First-principles data

We ran r²SCAN on indium gallium arsenide (InGa3As4) (space group No. 8) and found that its volume per atom is 24 Å³ per atom.

When sodium silver chloride (NaAgCl2) (space group No. 115) is calculated with GGA-PBEsol, the conduction-band effective mass is 0.40 mₑ.

We ran r²SCAN on Mg1 O3 Si1 (space group No. 161) (under 1.5 GPa) and found that its relative change in volume ΔV/V0 is -0.609 %.

When Ge1 Ir1 Pd1 Si1 (space group No. 99) is calculated with PET-OMat-S (machine-learned potential), the min. optical phonon freq. at Γ (imag. as negative) is -39.56 cm-1.

When As3 La6 Sb1 Se2 (space group No. 5) is calculated with GGA-PBEsol, the min. optical phonon freq. at Γ (imag. as negative) is 78.80 cm-1.

When As1 Ba1 Lu1 O6 Sr1 (space group No. 216) is calculated with r²SCAN, the volume per atom is 13 Å³ per atom.

When tungsten zinc oxide (W2ZnO4) (space group No. 227) (-0.75% biaxial strain parallel to (111)) is calculated with r²SCAN, the min. optical phonon freq. at Γ (imag. as negative) is -400.9 cm-1.

When As2 O3 Zr3 (space group No. 63) is calculated with r²SCAN, the volume per atom is 19 Å³ per atom.